At the r2SCAN level, orthorhombic Cu2 In1 Sn1(1 0 0) (Pmmn) (d_slab = 8.2 Å) shows a mean distance to the nearest neighbour of 2.571 Å, a distance between the film's outermost nuclei of 6.283 Å and a shortest distance between two atoms of 2.470 Å.
According to r2SCAN, tetragonal Cr1 Ru2 Zn1(1 1 0) (P4/mmm) (d_slab = 4.1 Å) has a mean distance to the nearest neighbour of 2.384 Å, a distance between the film's outermost nuclei of 2.446 Å and a shortest distance between two atoms of 2.302 Å.
According to PBEsol, a (111) thin film of Br6 Rb2 Zr1 (roughly 12 angstroms thick, using the ordered phase's crystallographic axes, outermost rubidium atoms replaced by potassium) has a mean distance to the nearest neighbour of 2.819 Å, a height between the outermost atoms of 9.166 Å and a distance from a replaced site to the nearest atom of the rest of the film of 3.337 Å.
According to r2SCAN, tetragonal Al1 Ca2 Sr1(1 1 0) (P4/mmm) (d_slab = 5.3 Å) has a mean distance to the nearest neighbour of 3.350 Å, a distance between the film's outermost nuclei of 3.061 Å and a shortest distance between two atoms of 3.104 Å.